## thermal ALD of NbSi2 on Si-terminated NbSi2(10-12) from NbCp(CO)4, then SiH4, then H2, doses: 10 Pa for 2 s then 100 Pa for 10 s then 100 Pa for 10 s, with 5 s purges
a mean-field microkinetic model on r²SCAN+rVV10//rev-vdW-DF2 (worse than guessing on published processes) results
remark: this model missed its lab check; the model has no sink for the precursor's carbon, so any that stays limits growth; saturation is unsure, as dense layers rebuild the surface; no growth of NbSi2; that may be false, as this functional puts deposition too far uphill
net growth per cycle of niobium at a deposition temperature of 200 °C: 0.00 atoms/nm²
net growth per cycle of silicon at a deposition temperature of 200 °C: 0.00 atoms/nm²